Ge3Si3N8 in Cc
functional: DFT-PBE
minimum first-shell distance around Si: 1.729 angstrom
longest Si bond length in the first coordination shell: 1.777 angstrom